Calculated properties

## Pd2LaGe2 [I4/mmm], [100] axis strained uniaxially by +3%
SCAN results
DOS near EF (about ±0.2 eV): 0.506 states/eV per atom